Calculated properties

When a Mo interstitial defect (Mo$_\text{i}$) in monoclinic HfO$_{2}$ (space group No. 14) (charge +2, spin 1, about Ci symmetry, nucleus: Hf with 7 O at 2.05 to 2.30 Å and 1 Mo at 2.56 Å, 2.56 Å from the atom with the most spin, mean of 2 alike) is calculated with DD-PBE0 on HSE06 geometries (remark: hardly checked against measurements for such a metal; the ground state is unsure; the isotropic part lacks core polarization), the ¹⁷⁷Hf Fermi contact hyperfine interaction is -3.15 MHz and the axial part (A∥ − A$_{iso}$)/2 of the ¹⁷⁷Hf hyperfine tensor is -0.17 MHz.